DFT results

[PET-OMat-S+D3(BJ) (machine-learned potential)] ordered Cd₀.₂₅Zn₀.₇₅S [P3m1], (112̄0) slab, 7.8 Å thick layer: surface energy per unit area = 0.57 J/m2
[r2SCAN] PbMgSeTe [R3m], (112̄0) slab, 6.4 Å thick layer: ionization potential = 4.79 eV
[PBEsol] MgMnTe2 [P3m1], neutral Mg vacancy (site 1 of 3), 36-atom cell, from the pure elements: defect formation energy = 2.59 eV
[r2SCAN] cobalt nickel silicide (CoNiSi₄) [C2/m], (100) slab, 12.3 Å thick layer (remark: doubtful: it includes the strain energy of another functional's geometry): surface energy per unit area = 1.49 J/m2
[PBEsol] Sc₂Si₃N₄O₃ [P4̄2₁m]: average volume per atom = 10.9 Å3/atom
[PET-OMat-S (machine-learned potential)] D022 TaAl3 [I4/mmm], (100) surface, 9.7 Å film: surface energy per unit area = 1.95 J/m2
[PBEsol] NbTaYLaO₈ [C2] (remark: doubtful): electron effective mass = 1.51 m0
[PBEsol] Ag3LiCd2 [P-3m1]: average volume per atom = 17.3 Å3/atom
[PBE] HgCdSeTe [R3m]: calculated energy separation between the highest filled and lowest empty states = 0.000 eV
[PBEsol0] vacancy-ordered double perovskite caesium hexachlorogermanate: calculated energy separation between the highest filled and lowest empty states = 4.263 eV
[PBEsol] barium calcium fluoride (BaCa₂F₆) [P3̄m1], (101̄0) slab, 3.5 Å thick layer: average nearest-neighbour interatomic distance = 2.226 Å, distance between the top and bottom atomic planes of the slab = 2.642 Å, minimum interatomic distance = 2.123 Å
[rVV10] CdI2-type hafnium(IV) selenide, freestanding sheet, number of layers: 1: energy of cleavage = 0.38 J/m2
[PBEsol] Pb₃SeTe₂ [P3̄m1], (101̄0) slab, 15.5 Å thick layer: ionization potential = 4.55 eV
[rev-vdW-DF2] ordered W₀.₅Mo₀.₅O₃ [Pmc2₁], freestanding sheet, number of layers: 1: formation energy = -2.12 eV per atom
[PET-MAD-S 1.6 (machine-learned potential)] Ru₂CSi [P2₁], (100) slab, 4.4 Å thick layer: surface energy per unit area = 2.00 J/m2
[r2SCAN] Pt₅NiGeSi₅ [Pm] (remark: doubtful: it includes the strain energy of another functional's geometry): energy of mixing ΔE_mix (reference states: Ni₆GeSi₅ and Pt₆GeSi₅, both in space group Pm) = 21.32 meV per atom
[r2SCAN] Nb3CoNi7 [Cm] (remark: doubtful: it includes the strain energy of another functional's geometry): formation energy = -0.21 eV per atom
[LDA] Au₃Mg₂ intermetallic [P3̄m1], (0001) slab, 11.2 Å thick layer (remark: doubtful: it includes the strain energy of another functional's geometry): surface energy per unit area = 1.00 J/m2
[PBEsol] CoNi intermetallic [P6̄m2], (112̄0) slab, 8.6 Å thick layer: net magnetic moment μ = 1.26 Bohr magnetons per atom
[rev-vdW-DF2] boron nitride [P6̄m2], freestanding sheet, 3L: energy of cleavage = 0.38 J/m2
[PBE+D3] CdZn3Sn2O8 [Imm2], neutral Sn interstitial, 28-atom cell, from the pure elements (remark: doubtful: it includes the strain energy of another functional's geometry): defect formation energy = 4.38 eV
[LDA] β-cobalt monoaluminide: average volume per atom = 11.0 Å3/atom
[MACE-MPA-0 (machine-learned potential)] ordered Hf₀.₇₅Zr₀.₂₅Te₁.₂₅Se₀.₇₅ [Cm] (remark: doubtful: it includes the strain energy of another functional's geometry): formation energy = -1.04 eV per atom
[PBEsol] hcp indium metal: density of states within about 0.4 eV of the Fermi energy = 0.468 states/eV per atom